First-principles data

Compound, Space group, Theory, Remark, Optical absorption edge taken at α = 1 μm⁻¹ [eV]
Cd2Nb2O7, Fd-3m, "r2SCAN with independent particles and HSE06's gap, where absorption reaches 1 per μm", "by direct transitions alone, 0.52 eV above the indirect gap", 4.08